Computed values

| compound | case | theory | remark | activation barrier from the adsorbed state [eV] | ΔE‡ relative to the separated reactants [eV] |
|---|---|---|---|---|---|
| chlorinated monoclinic HfO2(-111), with 2.3 terminal Cl and 6.9 bridging Cl per nm² | reaction Cl* + MoF6 → F* + MoF5Cl, 1.31 nm² cell | optB88-vdW//r2SCAN+rVV10 | r2SCAN+rVV10 missed its lab check on barriers; includes the strain of a crowded layer; the saddle covers only part of the step | 0.92 | 0.54 |